DFT results

## m-ZrO2, niobium substituting for zirconium, charge -1, spin 1, about C1 symmetry, nucleus: Nb with 7 O at 2.11 to 2.28 Å, part of the defect and with the most spin
hybrid DFT (HSE06) results
remark: transition-metal guests' couplings missed their lab check; the orbital term is left out, and may be large
axial part (A∥ − A_iso)/2 of the niobium-93 hyperfine tensor: 25.1 MHz

## MgO (Fm-3m, No. 225), niobium substituting for magnesium, charge +2, spin 1/2, about D4h symmetry, nucleus: Nb with 6 O at 2.00 to 2.09 Å, part of the defect and with the most spin
r2SCAN on HSE06 geometries results
remark: transition-metal guests' couplings missed their lab check; the orbital term is left out, and may be large; in a test radical the isotropic part was over 25% off the all-electron value
axial part (A∥ − A_iso)/2 of the niobium-93 hyperfine tensor: -97.7 MHz